First-principles data

formula & system & functional & remark & result \\
\hline
α-cristobalite SiO2(101) with a single-silanol density of 4.9 nm⁻² & gain peak (mostly the O-H stretch of hydrogen-bonded OH bonded to Si; the lower in wavenumber of 2 such) in the infrared difference spectrum (after less before, reacting groups only, field normal to the surface, 20 cm-1 line width) of the step O-H* + SiPh(OMe)3 → O-SiPh(OMe)2* + MeOH, 1.6 nm² cell & r2SCAN+rVV10 & such values missed their lab check in r2SCAN+rVV10; the product may have lower forms & harmonic wavenumber 3364 cm-1 \\
Si-I & complex formed by a N interstitial defect and substitutional N (N_i–N_Si), charge 0, C2 symmetry, local vibrational mode: the 3rd highest of 4, shared by the defect's N and N & PBEsol at r2SCAN's lattice & - & harmonic wavenumber (64-site cell, one k-point) 717 cm-1 \\